Si (Fd-3m) with Pb on 3.12% of the Si sites (1.5×10²¹ cm⁻³), periodic array of neutral dopants, at the undoped r2SCAN lattice, no spin-orbit coupling / LAK on r2SCAN geometries (remark: the same calculation in HSE06 missed its lab check; other states lie between the host-like edges) / computed change in the band gap on doping (between the host-like band edges) -0.150 eV
P-site-doped InP (F-43m) with 6.1×10²⁰ Bi atoms per cm³ (3.12% of that sublattice), periodic doping, neutral charge state, lattice vectors held at pristine r2SCAN+rVV10 values, SOC off / TASK on r2SCAN geometries (remark: the same calculation in HSE06 missed its lab check) / computed change in the band gap on doping (between the host-like band edges) -0.130 eV
As-doped 3C-SiC (F-43m) with 6.25% of the C sites substituted (3.0×10²¹ cm⁻³), neutral dopants in a periodic supercell, undoped r2SCAN lattice parameters, without SOC / TASK on r2SCAN geometries (remark: the same calculation in HSE06 missed its lab check) / computed change in the band gap on doping (between the host-like band edges) -0.408 eV
Al-doped 4H-SiC (P6₃mc, 3.0×10²¹ cm⁻³, 6.25% of Si sites substituted), neutral dopants periodically arranged on hexagonal sites (4 C neighbors, symmetry 3m), undoped lattice constants from r2SCAN, SOC omitted / r2SCAN (remark: the same calculation in HSE06 missed its lab check; another form is close in energy, and other methods may prefer it) / computed change in the band gap on doping (between the host-like band edges) -0.080 eV
InAs (F-43m) with Si on 3.7% of the As sites (6.6×10²⁰ cm⁻³), periodic array of neutral dopants, at the undoped r2SCAN+rVV10 lattice, no spin-orbit coupling / HSE06 on r2SCAN geometries (remark: this method missed its lab check) / computed change in the band gap on doping (between the host-like band edges) -0.039 eV
InGaZnO4 (R3m) containing 1.4×10²¹ cm⁻³ of Ge_Zn defects (11.1% of Zn sites), gallium and zinc occupying different crystal layers, neutral dopant superlattice, r2SCAN cell parameters of the undoped host, SOC excluded / r2SCAN (remark: the same calculation in HSE06 missed its lab check) / computed change in the band gap on doping (between the host-like band edges) -0.026 eV
InGaZnO4 (R3m) containing 3.1×10²¹ cm⁻³ of Ta_In defects (25% of In sites), gallium and zinc occupying different crystal layers, neutral dopant superlattice, r2SCAN cell parameters of the undoped host, SOC excluded / TASK on r2SCAN geometries (remark: the same calculation in HSE06 missed its lab check; dopant states pin the Fermi level, so the carrier count is an estimate) / computed change in the band gap on doping (between the host-like band edges) -0.066 eV
beta-Ga2O3 (C2/m) containing 1.6×10²¹ fluorine atoms per cubic centimeter in place of 2.78% of its oxygen atoms, neutral dopants periodically arranged on Cs sites adjoining 3 Ga (including 1 tetrahedral), undoped lattice constants from r2SCAN, SOC omitted / HSE06 on r2SCAN geometries (remark: this method missed its lab check; another form is close in energy, and other methods may prefer it) / computed change in the band gap on doping (between the host-like band edges) -0.240 eV
Ge-doped 3C-SiC (F-43m) with 6.25% of the Si sites substituted (3.0×10²¹ cm⁻³), neutral dopants in a periodic supercell, undoped r2SCAN lattice parameters, without SOC / HSE06 on r2SCAN geometries (remark: this method missed its lab check) / computed change in the band gap on doping (between the host-like band edges) 0.023 eV
Hf-substituted SnO2 (P42/mnm, Sn-site dopant fraction x = 6.25%, N_Hf = 1.7×10²¹ cm⁻³), neutral dopants in a periodic supercell, undoped r2SCAN lattice parameters, without SOC / r2SCAN (remark: the same calculation in HSE06 missed its lab check) / computed change in the band gap on doping (between the host-like band edges) 0.238 eV
heavily titanium-doped ZnO (P63mc, 2.78% of the zinc replaced, 1.2×10²¹ dopant atoms/cm³), neutral dopants in a periodic supercell, undoped r2SCAN lattice parameters, without SOC / HSE06 on r2SCAN geometries (remark: this method missed its lab check) / computed change in the band gap on doping (between the host-like band edges) -0.206 eV
Te-doped Si3Ge (P-4m2, 1.5×10²¹ cm⁻³, 4.17% of Si sites substituted), ordered alloy, periodic array of neutral dopants, site beside 2 Si and 2 Ge, at the undoped r2SCAN lattice, site symmetry mm2, no spin-orbit coupling / TASK on r2SCAN geometries (remark: the same calculation in HSE06 missed its lab check; another form is close in energy, and other methods may prefer it) / computed change in the band gap on doping (between the host-like band edges) 0.029 eV